We ran LAK on r2SCAN geometries on an O atom (bonded to 1 In, 1 Ga and 2 Zn; 3.04 Å from the defect) at interstitial H (charge -1; as a hydroxyl; nearest metals Ga at 2.3 Å, Ga at 2.5 Å, Zn at 2.8 Å, In at 2.9 Å and In at 3.0 Å) in amorphous InGaZnO4 (remark: such values missed their lab check; a learned potential made the glass; it may ionize in a larger cell; metals trap two of the electrons, and in HSE06 such forms are almost never as stable as charge +1; includes a lasting rearrangement of the glass) and found that its quadrupole coupling C_Q of ¹⁷O is 3.78 MHz.

When an O atom (bonded to 1 In and 3 Zn at 1.91 to 2.11 Å) in a-InGaZnO (In:Ga:Zn = 2:1:2) (defect-free, quenched sample 3) is calculated with r2SCAN with semicore states (remark: such values missed their lab check; a learned potential made the glass), the quadrupole coupling C_Q of ¹⁷O is -1.27 MHz.